Simulation summary

When Hf6SnBi2 [P-62c] is calculated with r²SCAN+SOC, the DOS near E_F (about ±0.4 eV) is 0.593 states/eV per atom.